Computed values

Calculations on the (100) surface of ordered In0.6Al0.4As (Imm2, No. 44) (8.4 Å film) with PBE+D3 (remark: doubtful: it includes the strain energy of another functional's geometry) yield a surface energy of 0.72 J/m².

Calculations on WTe2 (tungsten telluride) (R3m, No. 160) with PET-MAD-S 1.6 (machine-learned potential) (remark: doubtful: it includes the strain energy of another functional's geometry) yield a formation energy of -0.07 eV per atom. Experiment gives WTe2 (Pmn21) a formation enthalpy of -38 kJ/mol (single crystal, 298.15 K, fluorine combustion calorimetry).

With revPBE, we obtain for the (110) surface of TiN (titanium mononitride) (7.4 Å film) a work function of 2.63 eV. Experimentally, TiN (Fm-3m) has a work function of 3.74 eV.

Calculations on La-site Hf (5-fold site) in La2Bi (I4/mmm, No. 139) (1 in 20) with revPBE (remark: doubtful: it includes the strain energy of another functional's geometry) yield a substitution energy of 2.38 eV.

With LDA, we obtain for BiSbCl8 (Immm) a formation energy of -0.94 eV per atom.

Calculations on the (001) surface of ordered Ge0.5Si0.5O2 (P21/c, No. 14) (9.4 Å film) with PBE+D3 yield a calculated band gap of 2.49 eV.

Calculations on Al substituting for Si (site 2 of 4) in GeSi4C5 (P3m1) (1 in 16) with PBE yield a lattice constant a of 3.131 Å, a lattice constant c of 12.87 Å, a mean distance from the doped site to its 4 nearest neighbours of 1.987 Å and a change in volume per atom of 0.817 %.

Calculations on a neutral vacant C site in C2As2Te (P-3m1, No. 164) (35-atom cell, from the pure elements) with SevenNet-l3i5 (machine-learned potential) (remark: doubtful: it includes the strain energy of another functional's geometry) yield a formation energy of -1.02 eV.

Calculations on Al4Sb3As (P-43m) with PBE0@PBE yield a calculated widest gap near the Fermi level of 1.971 eV and a calculated gap between filled and empty levels of 1.971 eV.

Calculations on Co4HfZrSi4 (Cmmm) with PBEsol yield a density of states within about 0.4 eV of the Fermi level of 0.555 states/eV per atom, a shear modulus (Hill average) of 117.5 GPa, a Young's modulus (Hill average) of 295.6 GPa, a highest zone-centre vibration of the computed cell of 524.2 cm⁻¹, an energy of mixing from Co2HfSi2 and Co2ZrSi2 in the I4/mmm structure of 0.125 meV/atom and a Poisson's ratio (Hill average) of 0.258.

With r²SCAN+D4, we obtain for a neutral Zn-on-Cd antisite in MgCdZnTe3 (P3m1) (24-atom cell, from the pure elements) a formation energy of -0.01 eV.

Calculations on the (10-10) surface of Co2PtSi6 (P-3m1, No. 164) (9.9 Å film) with PET-OMat-S (machine-learned potential) yield a surface energy of 1.51 J/m².

With PBEsol, we obtain for the (11-20) surface of ordered Mg0.5Zn0.5O (R3m, No. 160) (9.7 Å film) an ionization energy of 5.56 eV.

Calculations on a neutral vacant Cu site (8-fold site) in Ba2NaAgCu2O4 (P-1, No. 2) (30-atom cell) with PBE yield a net spin moment of the cell of 1 μB and a largest spin moment on one atom of 0.141 μB.

Calculations on WRu3O8 (Pmmm, No. 47) with PBEsol yield a density of states within about 0.4 eV of the Fermi level of 0.732 states/eV per atom.

Calculations on HfMoC (P3m1) with PBE yield a lattice constant a of 3.134 Å and a lattice constant c of 5.004 Å.

With PBEsol, we obtain for the (100) surface of Re2Ni4GaAl (C2/m) (7.1 Å film) a work function of 4.79 eV.

Calculations on BaCaSb4 (Pm) with PBE yield a lattice constant a of 4.847 Å, a lattice constant b of 4.397 Å and a lattice constant c of 9.430 Å.

Calculations on the (111) surface of VZn3 (Pm-3m) (8.7 Å film) with WC yield a calculated band gap of 0.00 eV.

Calculations on the (110) surface of half-Heusler yttrium platinum bismuth (11.9 Å film) with r²SCAN yield a mean distance to the nearest neighbour of 2.824 Å, a distance between the film's outermost nuclei of 9.907 Å and a shortest distance between two atoms of 2.693 Å.

Calculations on Y3Ti3Al2C2 (P4mm, No. 99) with PBE yield a lattice constant a of 4.535 Å and a lattice constant c of 9.126 Å.

With r²SCAN+rVV10, we obtain for a free-standing 2D crystal of ordered GeSe0.5Te0.5 (P21/m, No. 11) (2 layers) (remark: doubtful: the cells may differ in a second way, such as a distortion that only some of them made, so their differences needn't come from the stated change) a hole mass (harmonic mean over directions) of 0.086 m_e.

With r²SCAN, we obtain for TiVSiGe (Pm, No. 6) (under -0.8% of biaxial strain in the (010) plane (on the ordered crystal's own axes)) a density of states within about 0.4 eV of the Fermi level of 0.616 states/eV per atom.

Calculations on ordered In1.5Ga0.5O3 (R3, No. 146) with PBE yield a lattice constant a of 5.455 Å, a lattice constant c of 14.45 Å, a density of 6.827 g/cm³, a mean distance to the nearest neighbour of 2.077 Å and a mean distance from In to its 6 nearest neighbours of 2.219 Å.